Computed values

Within DD-RSH-CAM with spin-orbit coupling, AgMg₂GaTe₄ (space group I4̄2m, tetragonal) is found to have a theoretical E_gap of 2.38 eV. α-ZnCl₂ was studied in DD-RSH-CAM with spin-orbit coupling, where its theoretical E_gap equals 7.86 eV. Within DD-r2SCANH with spin-orbit coupling, Cd2TeS (space group P-4m2) is found to have a theoretical E_gap of 1.50 eV. chalcopyrite BeSnP₂ was studied in HSE06, where its theoretical E_gap equals 1.62 eV. Ga2Sn3Bi2 (space group Pnnm) was studied in r2SCAN+rVV10, where its theoretical E_gap equals 0.00 eV. Within r²SCAN, Ca₂VO₃ (space group P3̄m1, trigonal) is found to have a theoretical E_gap of 1.83 eV. MgBeS2 (space group I-42d) was studied in HSE06, where its theoretical E_gap equals 4.15 eV. Within r²SCAN, Zr6ZnIn5 (space group Cmmm) is found to have a theoretical E_gap of 0.00 eV. Within r2SCAN+rVV10, CsCoP (space group P4/nmm, tetragonal) is found to have a theoretical E_gap of 0.00 eV. orthorhombic Y₂TiO₅ (space group Pnma, orthorhombic) was studied in an optimally tuned hybrid with spin-orbit coupling, where its theoretical E_gap equals 6.05 eV. Within r²SCAN, TbCu₄Ga (space group Cmmm, orthorhombic) (remark: 4f levels left out) is found to have a theoretical E_gap of 0.00 eV. Sc2O (space group I41/amd) was studied in GGA-PBEsol, where its theoretical E_gap equals 0.00 eV.